Computed values

hexagonal Na3Sb [P63/mmc], electrons by HSE06+SOC => thermopower at 300 K for a doping level of 1e+18 cm⁻³ -214 μV K⁻¹, thermopower at 300 K for a doping level of 1e+19 cm⁻³ -73 μV K⁻¹, thermopower at 300 K for a doping level of 1e+20 cm⁻³ -22 μV K⁻¹
Ag3LiO2 [Ibam, orthorhombic] by r2SCAN+SOC (remark: The undoped crystal's own electrons and holes change the coefficient by 10 μV/K or more up to 10¹⁸ per cm³ at 900 K, and the second set's often at heavier doping and lower temperature too. Those values hang on the gap, and on giving electrons and holes the same relaxation time. r2SCAN usually makes a gap too narrow. HSE06 gives these bands a gap of 1.83 eV) => intrinsic σ/τ at 600 K 0.00028 ×10¹⁸ per Ω m s, intrinsic σ/τ at 900 K 0.014 ×10¹⁸ per Ω m s